Simulation summary

crystal & symmetry & case & method & remark & mean electron effective mass [m_e] \\
\hline
BiLiBaTe$_3$ & P2$_1$/m & - & r²SCAN & - & 0.24 \\
ordered Ge$_{0.2}$Si$_{0.8}$C & P3m1 & - & r²SCAN & - & 0.36 \\
Mg$_3$Se$_2$S & Pm & - & GGA-PBEsol & - & 0.21 \\
MnSr$_2$O$_3$ & C2/c & under biaxial strain of +2% in the (001) plane & GGA-PBEsol & not the ground state & 0.76 \\
Hf3ZrO8 & P-4m2 & -2% biaxial strain in the (001) plane & r²SCAN & - & 1.20 \\
Bi3SbO2S4 & Cm & at 4.5 GPa & GGA-PBEsol & - & 0.24 \\
NbCl$_5$ & P6$_3$/mmc & - & MS0 & doubtful & 5.05 \\
Rh$_3$Li$_2$NaS$_6$ & R-3 & - & GGA-PBEsol & - & 0.38 \\
C$_2$H$_9$N$_4$O$_4$P & Cc & - & optB88-vdW & doubtful & 3.98 \\
Ba2HfSe4 & P21/m & +1.12% shear strain between [100] and [010] & HSE & - & 0.61 \\
B$_5$AlN$_4$P$_2$ & R3 & - & TASK & - & 0.63 \\
ilmenite NbLiO$_3$ & - & ε_[1-100] = +2.25%, uniaxial & HSE & doubtful & 2.18 \\
SnGe$_2$O$_6$ & P-31m & - & DFT-LDA & - & 0.21 \\
Bi$_2$Sr$_5$OS & P4/mmm & - & TASK & - & 0.29 \\
Ga4SiC4 & P63mc & +0.75% biaxial strain in the (0001) plane & r²SCAN & - & 0.28 \\
PtS & P42/mmc & +0.75% biaxial strain in the (001) plane & r²SCAN & - & 1.05 \\
CdCaBaP$_2$ & Cmc2$_1$ & in the BaCaZnP$_2$ lattice & GGA-PBEsol & - & 0.36 \\
Al$_4$In$_2$As$_3$P$_3$ & P3m1 & under biaxial strain of +1.5% in the (0001) plane & GGA-PBEsol & - & 0.36 \\
C$_4$H$_8$Cl$_2$N$_8$Zn & P2$_1$/c & - & r2SCAN+rVV10 & doubtful & 2.66 \\
CsRbMgI4 & #63 & - & r2SCAN+rVV10 & - & 0.46 \\
AlKTe$_2$ & P4$_2$/m & - & GGA-PBEsol & - & 0.70 \\
AuCuTl$_2$I$_6$ & I4/mmm & - & TASK & - & 0.30 \\
C$_3$H$_3$IO$_2$ & Cmce & under an applied pressure of 1.5 GPa & vdW-DF-cx & - & 1.95 \\
LuLiS$_2$ & R-3m & ε$_{biax}$ = -4.5% in the (0001) plane, all other strains zero & DFT-LDA & - & 0.33 \\
Bi$_2$Ba$_2$O$_5$ & P2$_1$/c & ε_[010] = -0.75%, uniaxial & GGA-PBEsol & - & 0.61 \\
ordered Zn$_{0.5}$Cd$_{0.5}$P$_4$ & P-1 & - & r²SCAN & doubtful: the gap is so narrow that the bands may be inverted & 0.38 \\
HfZnO$_3$ & R-3 & - & DFT-LDA & - & 0.41 \\
CdMnSe2 & Cm & - & DFT-LDA & - & 0.13 \\
C2H6Cl5TaTe & Cmc21 & at 3 GPa & r2SCAN+D3(BJ) & doubtful & 3.13 \\
C$_{10}$H$_{24}$Cu$_2$N$_4$O$_8$ & P-1 & under an applied pressure of 4 GPa & TPSS & not the ground state; doubtful & 3.14 \\
ordered HfS$_{1.5}$Se$_{0.5}$ & C2/m & - & rev-vdW-DF2 & - & 0.42 \\
CS$_2$ & P4$_2$/mnm & - & DFT-LDA & - & 0.83 \\